Simulation summary

HSE06 hybrid DFT gives Mg on Hf's site next to a vacancy of O in monoclinic HfO2 (P21/c) (charge -1, spin 1/2, on the O site with 3 Hf at a mean 2.08 Å, about C1 symmetry, nucleus: Hf with 6 O at 2.03 to 2.23 Å, with the most spin) (remark: hardly checked against measurements for such a metal; the orbital term is left out, and may be large; the isotropic part lacks core polarization) a principal ¹⁷⁷Hf hyperfine value (smallest in size) of 206 MHz, a principal ¹⁷⁷Hf hyperfine value (middle in size) of 214 MHz and a principal ¹⁷⁷Hf hyperfine value (largest in size) of 254 MHz.

HSE06 hybrid DFT predicts that a vacancy of Si in HfSiO4 (I41/amd) (charge -1, spin 1/2, about C1 symmetry, nucleus: Hf with 8 O at 1.95 to 2.36 Å, 4.26 Å from the atom with the most spin) (remark: the isotropic part lacks core polarization) has a principal ¹⁷⁷Hf hyperfine value (smallest in size) of 5.94 MHz, a principal ¹⁷⁷Hf hyperfine value (middle in size) of 6.02 MHz and a principal ¹⁷⁷Hf hyperfine value (largest in size) of 7.75 MHz.